Calculated properties

## shorted capacitor of wurtzite Al0.67Sc0.33N (0001) on W(110) and under Al(111), 8 cation planes thick, ordered alloy with zigzag chains of the rarer cation, bcc W and fcc Al strained to fit the film, abrupt single-domain model, polarized toward the top interface, planes counted from the interface that the polarization points away from
r2SCAN+rVV10 results
remark: not checked against measurements
cation–anion polar displacement along the film normal in cation plane 7: 0.50 Å
cation–anion polar displacement along the film normal in cation plane 8: 0.55 Å

## a shorted capacitor of tetragonal (P4mm) BaTiO3 (001) on SrO-ended SrRuO3(001) and under SrO-ended SrVO3(001), 17 cation planes thick, ending in TiO2, cubic perovskite SrRuO3 and cubic perovskite SrVO3 strained to fit the film, abrupt single-domain model, polarized away from the top interface, reached by spontaneous reversal from the opposite polarity, planes counted from the interface that the polarization points away from
r2SCAN+rVV10 results
remark: not checked against measurements
cation–anion polar displacement along the film normal in cation plane 7: 0.12 Å
cation–anion polar displacement along the film normal in cation plane 8: 0.11 Å
cation–anion polar displacement along the film normal in cation plane 9: 0.12 Å
cation–anion polar displacement along the film normal in cation plane 10: 0.11 Å
cation–anion polar displacement along the film normal in cation plane 11: 0.12 Å
cation–anion polar displacement along the film normal in cation plane 12: 0.11 Å

## shorted metal/ferroelectric/metal capacitor with a tetragonal PbTiO3 (001) film (space group P4mm) between a SrO-ended SrRuO3(001) bottom contact and an Ir(001) top contact, slab of 17 cation planes, TiO2-terminated, cubic perovskite SrRuO3 and fcc Ir strained to fit the film, sharp single-domain model, P directed toward the bottom interface, planes indexed from the top
r2SCAN+rVV10 results
remark: not checked against measurements
cation–anion polar displacement along the film normal in cation plane 7: 0.29 Å
cation–anion polar displacement along the film normal in cation plane 8: 0.39 Å
cation–anion polar displacement along the film normal in cation plane 9: 0.29 Å
cation–anion polar displacement along the film normal in cation plane 10: 0.38 Å
cation–anion polar displacement along the film normal in cation plane 11: 0.29 Å
cation–anion polar displacement along the film normal in cation plane 12: 0.38 Å

## a shorted capacitor of wurtzite Al0.67Sc0.33N (0001) between Ti-ended TiN(111) electrodes, 8 cation planes thick, ordered alloy with zigzag chains of the rarer cation, rock-salt TiN strained to fit the film, abrupt single-domain model, with Al in place of all the outermost cations at its top interface, polarized away from the top interface, planes counted from the interface that the polarization points away from
r2SCAN+rVV10 results
remark: not checked against measurements; the electrode is strained by up to 5.6%
cation–anion polar displacement along the film normal in cation plane 7: 0.53 Å
cation–anion polar displacement along the film normal in cation plane 8: 0.57 Å

## parallel-plate capacitor of wurtzite-type AlN(0001) with both Cr(001) plates grounded, 8 cation planes thick, bcc Cr strained to fit the film, abrupt single-domain model, planes counted from the interface that the polarization points away from
r2SCAN+rVV10 results
remark: not checked against measurements
cation–anion polar displacement along the film normal in cation plane 7: 0.59 Å
cation–anion polar displacement along the film normal in cation plane 8: 0.62 Å